Calculated properties

HSE06 gives F2Fe2OPb2S2 (space group I4/mmm) (fixed Ba2Fe2OS2F2 cell) (remark: doubtful) a calculated E_gap of 1.94 eV.